Calculated properties

Compound; Space group; Method; Remark; Mixing enthalpy with respect to Imm2 In5N2PAs2 and Imm2 In5N2PSb2 [meV atom⁻¹]
In5N2PSbAs; Cm, #8; r2SCAN+SOC; doubtful: it includes the strain energy of another functional's geometry; 1.622